tetragonal ordered HgSe0.8Te0.2 (I-4m2)
functional: DFT-PBE
density: 7.508 g/cm³
mean distance to the nearest neighbour: 2.737 Å
lattice constant a: 4.502 Å
lattice constant c: 31.57 Å
mean distance from the Hg site to its 4 nearest neighbours: 2.750 Å

monoclinic CoPdNi2Ge4 (Pm), -0.75% uniaxial strain along [100]
functional: optB86b-vdW
density of states within about 0.2 eV of the Fermi level: 0.316 states/eV per atom